Computed values

formula  case  method  effective coordination number of O  mean bond length of O [Å]
Ge,Ti co-doped antipolar orthorhombic Pbca ZrO2 with 6.25% Ge and 6.25% Ti on the cation sites  σ = 0, single SQS configuration, Zr28Ge2Ti2O64  r2SCAN+rVV10  3.3  2.113
antipolar orthorhombic (Pbca) ZrO2 with Ca on 3.12% of the cation sites and Nb on 6.25% of the cation sites  stress-free, one quasi-random Zr29Nb2CaO64 cell  r2SCAN+rVV10  3.4  2.140
polar orthorhombic (Pca21) Hf0.5Zr0.5O2 with Ba on 6.25% of the cation sites and compensating vacancies on 3.12% of the O sites  clamped to the polar phase's (001) plane at +2% biaxial strain, in its own lowest orientation, one quasi-random Hf15Zr15Ba2O62 cell  r2SCAN+rVV10  3.2  2.137
lanthanum and vanadium co-doped o-HfO2 (Pbcn), dopant contents 6.25% La and 6.25% V of cation sites  σ = 0, single SQS configuration, Hf28La2V2O64  r2SCAN+rVV10  2.7  2.054